Computed values

Crystal & System & Method & Remark & Stable charge q between the valence and conduction band edges of a-InGaZn$_{4}$O$_{7}$ [e] \\
\hline
interstitial-type H defect near the boundary of non-crystalline HfO$_{2}$ on non-crystalline InGaZn$_{4}$O$_{7}$ & 5.8 Å from interface 2 in a-HfO$_{2}$, bonded to 1 O for q = +1 and to 2 Hf for q = -1 & HISS & one site in one model; shallow levels aren't counted; its depth differs with its charge & 1 \\
interstitial-type H defect near the boundary of non-crystalline Al$_{2}$O$_{3}$ on non-crystalline InGaZn$_{4}$O$_{7}$ & 1.5 Å from interface 2 in a-Al$_{2}$O$_{3}$, bonded to 1 O for q = +1 and to 2 Al for q = -1 & HSE06 & one site in one model; shallow levels aren't counted; its depth differs with its charge & 1 \\